r²SCAN run on PrBiCu2O2S2 (P4mm) finished: mean Bader effective charge Q_B of Pr = 2.10 e, mean Bader effective charge Q_B of Bi = 1.85 e, mean Bader effective charge Q_B of Cu = 0.45 e, mean Bader effective charge Q_B of O = -1.31 e, mean Bader effective charge Q_B of S = -1.11 e
r²SCAN run on Hf2Au2Al (Cmmm) finished: mean Bader effective charge Q_B of Hf = 1.24 e, mean Bader effective charge Q_B of Au = -1.45 e, mean Bader effective charge Q_B of Al = 0.41 e
r²SCAN run on Ca-Mg-Cu compound CaMgCu17 (R3m) finished: mean Bader effective charge Q_B of Ca = 1.40 e, mean Bader effective charge Q_B of Mg = 1.61 e, mean Bader effective charge Q_B of Cu = -0.18 e
r2SCAN+rVV10 run on C34H22F4 (P-1) finished: mean Bader effective charge Q_B of C = 0.04 e, mean Bader effective charge Q_B of H = 0.06 e, mean Bader effective charge Q_B of F = -0.69 e
r²SCAN run on SrCa3Si2 (strontium calcium silicide) (Pmc21) finished: mean Bader effective charge Q_B of Sr = 1.29 e, mean Bader effective charge Q_B of Ca = 1.31 e, mean Bader effective charge Q_B of Si = -2.61 e
r²SCAN run on Ba2SmCu3O7 (Pmmm) finished: mean Bader effective charge Q_B of Ba = 1.56 e, mean Bader effective charge Q_B of Sm = 2.19 e, mean Bader effective charge Q_B of Cu = 1.11 e, mean Bader effective charge Q_B of O = -1.23 e
r2SCAN+rVV10 run on C6H5N5 (P-1) finished: mean Bader effective charge Q_B of C = 0.80 e, mean Bader effective charge Q_B of H = 0.15 e, mean Bader effective charge Q_B of N = -1.10 e
r²SCAN run on Hf-Rh-Ag compound Hf4RhAg (P4/mmm) finished: mean Bader effective charge Q_B of Hf = 0.70 e, mean Bader effective charge Q_B of Rh = -1.68 e, mean Bader effective charge Q_B of Ag = -1.14 e